Simulation summary

Formula & Space group & Method & Modulus of rigidity [GPa] & Modulus of elasticity in tension [GPa] \\
\hline
MgCrPt4 & P4/mmm & r2SCAN & 85 & 224 \\